{"compound": "TiWMn2", "space_group": "P4/mmm", "method": "r2SCAN meta-GGA", "average Bader volume of Ti [Å^3]": 9.6, "average Bader volume of W [Å^3]": 15.7, "average Bader volume of Mn [Å^3]": 13.5}
{"compound": "ScRu", "space_group": "Imma", "method": "r2SCAN meta-GGA", "wavelength of the dip in R(λ) [nm]": 450, "reflectance at the local minimum of the reflection spectrum [%]": 52}
{"compound": "Y3CTe", "space_group": "Cmcm", "method": "r2SCAN meta-GGA", "bulk modulus [GPa]": 74}
{"compound": "La2RuAgGa", "space_group": "P21/m", "method": "r2SCAN meta-GGA", "gallium electric field gradient (Vzz) [×10²¹ V/m²]": -10.5, "Ga quadrupolar asymmetry parameter ηQ": 0.40, "magnitude of the Ga quadrupole coupling constant [MHz]": 43.3, "highest Ga NQR frequency [MHz]": 22.2}